DFT results

compound  symmetry  case  method  largest spin moment on one atom [μB]
Ga6NP5  P3m1  neutral P vacancy (site 5 of 5), 48-atom cell  HISS  0.082